Simulation summary

YScN2 [P4/mmm, No. 123], neutral yttrium vacancy (VY), calculated in a cell of 32 atoms / r²SCAN (remark: doubtful: the moment doesn't fit the electron count, so bands are partly filled on this k-mesh) / cell spin magnetic moment: 2.777 Bohr magnetons / maximum spin magnetic moment on a single atom: 0.277 Bohr magnetons
Mn3Ir2Al3 [P-6m2, No. 187], aluminum-site zinc (ZnAl) (9-fold site), dopant: Zn, 16.7% / TPSS (remark: doubtful: the average over energy may be far from the value at the Fermi level itself, and can even change the other way) / DOS spin polarization near E_F: 0.22 %
In2Ga2AlAs2P3 [Cm] / PBEsol / atomic volume: 23 Å^3/atom
TaWMo [I4mm], (110) surface, 9.0 Å film / PBEsol / mean density of states in a window of roughly ±0.2 eV centred on E_F: 0.763 states/eV per atom
CoAuInBi(010) surface [Pmn21, No. 31], 14.2 Å slab / PBEsol / average distance from each atom to its closest neighbor: 2.644 Å / z_max − z_min of the slab's atomic positions: 14.00 Å / minimum atomic pair distance r_min: 2.597 Å
GaAlBAs3(11-20) surface [P3m1, No. 156], 7.7 Å slab / r²SCAN / IP: 5.3 eV
hcp Pt(11-20) surface, 5.5 Å slab / RPBE / mean density of states in a window of roughly ±0.2 eV centred on E_F: 1.864 states/eV per atom
L12 TiCo3(111) surface, 4.1 Å slab / r²SCAN (remark: doubtful: it includes the strain energy of another functional's geometry) / surface energy per unit area: 2.4 J m-2